Computed values

TaW₂S₄ (tantalum tungsten sulfide) in C2/m; r²SCAN (remark: without LO-TO splitting); top zone-centre optical mode: 402 cm-1